Crystal  Symmetry  System  measured  Theory  Remark  Result
BiIn2GaS6  P2_1/m  -  -  r2SCAN+rVV10  -  D_calc 5.00 g/cm^3; formation energy ΔE_cp relative to the most competing phases -3 meV atom⁻¹; cohesive energy of the solid 3.63 eV atom⁻¹
Cu2MgO3  Pmmn  (001) surface plane  -  RPBE  on (001), next to Cu and O  dissociative adsorption barrier of gas-phase H2 (RPBE) 1.098 eV; H2 dissociation TS energy (RPBE) 1.10 eV
beta-gallia  C2/m  -  -  G0W0@r2SCAN (with r2SCAN's spin-orbit coupling added)  -  calculated minimum direct band gap (G0W0+SOC) 4.94 eV; calculated G0W0+SOC direct–fundamental gap difference 0.09 eV
Rh  Fm-3m  -  bulk modulus 270.4 GPa (measurement temperature between 1 and 300 K)  r2SCAN+rVV10  -  bulk modulus B 295 GPa
Ba5InIr4O18  P1  -  -  r²SCAN  -  shear modulus μ 25 GPa; Young modulus 64 GPa
PbSb2Te4  R-3m  -  -  r2SCAN+rVV10  -  volume 33.0 Å3/atom
Ag2ZnSnS4 (AZTS)  I-42m  -  -  r2SCAN+rVV10  -  surface energy of the most stable (001) termination 0.508 J m-2
HfZr3C2  P-3m1  -  -  a learned potential, on slabs that it relaxed and DFT didn't  -  weighted surface energy ⟨γ⟩ from the Wulff construction (slabs optimised with an ML potential, not with DFT) 2.15 J m-2; area fraction of the dominant facet family in the Wulff shape (MLIP-relaxed slabs, no DFT relaxation) 43 %; Wulff shape flatness (MLIP-relaxed slabs, no DFT relaxation) 1.284; equilibrium morphology elongation (slabs optimised with an ML potential, not with DFT) 1; ECS sphericity from MLFF-relaxed slabs without DFT relaxation 0.91
Ca2PbO4 (calcium orthoplumbate)  Pbam  -  -  r2SCAN+rVV10  -  energy of the next band above the CBM at the same k-point, relative to the CBM 1.35 eV; minimum VB1–VB2 splitting over states near the VBM 0.25 eV; hole effective mass in the lightest direction 1.13 m₀; effective hole mass m_h* along the direction of largest mass 4.51 m₀; magnitude of the exchange splitting of the valence band edge 0.00 eV; VB1–VB2 splitting at the VBM 0.35 eV
PtAg2S  Cmcm  -  -  r²SCAN  -  net magnetic moment μ 0.00 Bohr magnetons per atom
Li2CdCl4  Imma  -  -  r²SCAN  -  heat of formation -1.77 eV atom⁻¹
Ni3PtGe4  P2_1/m  (102) surface plane, spin-paired calculation  -  r²SCAN  -  E_vac − E_F 4.96 eV
Ag7SeS3  Cm  -  -  r²SCAN  -  bulk modulus B 41 GPa
GdCo2Ni2B  Cmm2  (132) surface  -  r²SCAN  -  surface energy 2.02 J m-2
ordered PbZr0.2Ti0.8O3  Cmm2  start: r²SCAN  -  GW (G0W0@r2SCAN)  -  calculated electronic band gap 3.61 eV
Sc2N  P-3m1  v_{N}^×, N-rich regime  -  r²SCAN  -  defect formation energy 4.77 eV
HfTiInN  P-3m1  (10-13) surface  -  r²SCAN  -  surface energy 1.66 J m-2
La3CrN5  I4/mcm  -  -  r2SCAN+rVV10  -  D_calc 6.80 g/cm^3; formation energy ΔE_cp relative to the most competing phases -15 meV atom⁻¹; cohesive energy of the solid 5.96 eV atom⁻¹
monoclinic lanthanum orthovanadate  -  -  -  an optimally tuned hybrid (PBE-based)  -  SR exact-exchange weight from optimal tuning 21.8 %; Wannier spread Ω of the orbital used for tuning 1.10 Å²
CuAlP2Se6  R3  -  -  HSE06+D3  -  calculated minimum vertical gap between the valence and conduction bands 2.25 eV; calculated E_g (with SOC) 2.17 eV; D_calc 4.96 g/cm^3; formation energy ΔE_cp relative to the most competing phases -48 meV atom⁻¹
Bi3Ga5O12  Ia-3d  -  -  HSE06  -  calculated minimum vertical gap between the valence and conduction bands 4.56 eV; calculated E_g (with SOC) 3.78 eV
SrAg3Sb2  C2/m  no spin  -  r²SCAN  -  D_calc 7.34 g/cm^3; cohesive energy of the solid 2.96 eV atom⁻¹; DOS(E_F) 0.311 per eV per atom
brannerite-type magnesium metavanadate  C2/m  (001) surface plane  -  r²SCAN  -  VBM depth below vacuum 7.42 eV
HgZn2Se3  Cc  -  -  the RPA on the rivals' mixture (on r2SCAN's orbitals)  -  energy relative to the competing phase assemblage in the random-phase approximation 20 meV atom⁻¹
Th4Ge3Sb  Cmmm  -  -  r²SCAN  -  bulk modulus B 89 GPa
Sc3Pd2Hg3  P-62m  (11-21) surface  -  the study of adsorption in HSE06+D4 (starting from r2SCAN's structures)  -  HSE06+D4 adsorption energy of oxygen -2.33 eV
AgCdGaTe3  Cm  -  -  r²SCAN  -  minimum anti-site pair energy 0.11 eV
Sc5SnTe5  C2/m  -  -  r2SCAN+rVV10  -  volume 27.2 Å3/atom
ordered Ga0.25Al0.75N  Pm  -  -  the Bethe-Salpeter equation (on r2SCAN's bands)  -  BSE-calculated electron–hole binding energy of the lowest-lying spin-singlet exciton 0.177 eV; E(first bright exciton) − E(S_1) 0.000 meV; energy of the first non-dark singlet exciton relative to the lowest singlet 0.000 meV; total oscillator strength of the lowest bright exciton 0.47 per nm³; lowest bright exciton oscillator strength for optimally polarised light 1.4 per nm³
Li3Zn2SbO6  C2/m  -  -  r²SCAN  -  volume 9.6 Å3/atom
CaAgAsO4  Pnma  -  -  r2SCAN, harmonic  -  lowest zone-centre optical mode frequency calculated with r2SCAN (negative if imaginary) -12 cm-1; largest vibrational wavenumber at the Brillouin-zone centre (r2SCAN, LO shift omitted) 855 cm-1; lowest cell-doubling phonon frequency (r2SCAN, negative if imaginary) -12 cm-1; largest-magnitude imaginary frequency in the r2SCAN phonon spectrum (shown as negative, 0 if none) -12 cm-1; maximum phonon energy ħω_max (r²SCAN) 877 cm-1
Cu3NiO6  Cmmm  (221) surface plane  -  r²SCAN  -  surface energy 0.96 J m-2